DFT results

HSE06 + spin-orbit coupling gives holes in Cu2CaS2 (P-3m1) a peak τ-scaled power factor σS²/τ at room temperature of 14 ×10¹⁰ W/(m K² s), a peak τ-scaled power factor σS²/τ at 600 K of 38 ×10¹⁰ W/(m K² s) and a peak τ-scaled power factor σS²/τ at 900 K of 66 ×10¹⁰ W/(m K² s).